Simulation summary

Crystal; System; Theory; Remark; ΔΔE_TS (covered − clean, each vs. gas phase) [eV]
surface reaction CH3CH(CH3)OH* → CH3CH(CH2)OH* + H* on the (0001) face of ruthenium at an initial methylcyclopentadienyl (MeCp) coverage of 1.9 nm⁻²; lateral cell area: 1.59 nm²; RPBE//rev-vdW-DF2; the clean surface's cell may differ in width; 0.55
reaction Ir(C2H4)2(acac)* → Ir(C2H4)(acac)* + C2H4* on Ir(111) precovered with 23.0 B per nm²; 1.61 nm² cell, acac: acetylacetonate; rev-vdW-DF2; "this method missed its lab check on clean surfaces' barriers; the layer has a lower arrangement that the search missed; the search may have missed a lower arrangement of the layer; DFT didn't follow the whole path; the clean surface's value is doubtful; it binds differently on the clean surface"; 0.20
reaction Mo(CH2CHCH2)Cp(CO)2* + O* → Mo(CH2CHCH2)(CO)2* + cyclo[CH(O)CHCHCHCH]* on Mo(110) precovered with 9.1 O per nm²; lateral cell area: 1.75 nm²; r2SCAN+rVV10//rev-vdW-DF2; "the same calculation in rev-vdW-DF2 missed its lab check on clean surfaces' barriers; the layer rearranges into a higher form than its reference, and a lower one may exist; the clean surface's value is doubtful; the barrier may be too low, as DFT didn't follow the whole path; only an estimate, as no saddle converged; the clean surface's cell may differ in width; it binds differently on the clean surface"; 2.69
the reaction SiH3CH3* → SiH2CH3* + H* on Si-terminated C54-TiSi2(111) precovered with 3.9 (Cp) per nm²; 1.82 nm² cell; RPBE//rev-vdW-DF2; "the layer has a lower arrangement that the search missed; it binds differently on the clean surface; the clean surface's cell may differ in width; the clean surface's value is doubtful"; 1.68
reaction Ni(iPr-dad)2* → Ni(CH3CH(CH3)NCHCHNC(CH3)CH3)(iPr-dad)* + H* on Ni/Si-terminated NiSi(111) precovered with 3.9 CH3 per nm²; 1.54 nm² cell, iPr-dad: 1,4-diisopropyl-1,4-diazabutadiene; optB88-vdW//rev-vdW-DF2; "the same calculation in rev-vdW-DF2 missed its lab check on clean surfaces' barriers; it binds differently on the clean surface"; 1.00
Rh(acac)(CO)2* → Rh(CH3C(O)CHC(CH2)O)(CO)2* + H* on Rh(111) with 15.9 preadsorbed Zn atoms per nm²; 1.57 nm² cell, acac: acetylacetonate; optB88-vdW//rev-vdW-DF2; "the same calculation in rev-vdW-DF2 missed its lab check on clean surfaces' barriers; it binds differently on the clean surface"; 3.17
reaction PtCl2(CO)2* + H* → PtCl(CO)2* + HCl* on Si-terminated PtSi(011) (axes b < a < c) precovered with 2.5 H per nm²; lateral cell area: 1.58 nm²; r2SCAN+rVV10//rev-vdW-DF2; "the same calculation in rev-vdW-DF2 missed its lab check on clean surfaces' barriers; the barrier may be too high, as the path starts above the reactants' lowest state; the clean surface's value is doubtful"; 0.02
reaction Ti(N(CH3)2)2Cl2* + H* → Ti(N(CH3)2)2Cl* + HCl* on Al-terminated γ-TiAl(110) precovered with 6.6 H per nm²; lateral cell area: 1.37 nm²; rev-vdW-DF2; "this method missed its lab check on clean surfaces' barriers; the layer has a lower arrangement that the search missed; the layer rearranges into a lower form than its reference; only an estimate, as no saddle converged"; -0.35
elementary step Si3H8* → SiH3SiH2SiH2* + H* on the Si-terminated (110) surface of Mo3Si at a preadsorbed Si coverage of 8.9 nm⁻²; lateral cell area: 1.35 nm²; r2SCAN+rVV10//rev-vdW-DF2; "the same calculation in rev-vdW-DF2 missed its lab check on clean surfaces' barriers; it binds differently on the clean surface"; 1.89
reaction Al(C2H5)3* → Al(C2H5)2* + C2H5* on Al-terminated RuAl(100) precovered with 1.9 chd per nm²; 1.61 nm² cell, chd: 1,3-cyclohexadiene; RPBE//rev-vdW-DF2; "the barrier may be too high, as the path starts above the reactants' lowest state; the clean surface's cell may differ in width"; 0.51
the reaction Cu(hfac)(cod)* → Cu(cyclo[CH2CH2CHCHCH2CHCHCH])(hfac)* + H* on Al-terminated θ-CuAl2(001) precovered with 1.6 hfac per nm²; 1.83 nm² cell, cod: 1,5-cyclooctadiene, hfac: hexafluoroacetylacetonate; optB88-vdW//rev-vdW-DF2; "the same calculation in rev-vdW-DF2 missed its lab check on clean surfaces' barriers; the barrier may be far too high, as the path may not begin at the reactant's lowest pose; the surface itself rearranges; the layer rearranges into a higher form than its reference, and a lower one may exist; the barrier may be too low, as DFT didn't follow the whole path; it binds differently on the clean surface"; 1.04
MoOCl2–O bond-breaking step MoO2Cl2* → MoOCl2* + O* on Si-terminated t-MoSi2(112) with 4.0 N(CH3)2 nm⁻² preadsorbed; lateral cell area: 1.24 nm²; r2SCAN+rVV10//rev-vdW-DF2; "the same calculation in rev-vdW-DF2 missed its lab check on clean surfaces' barriers; the surface itself rearranges"; 0.07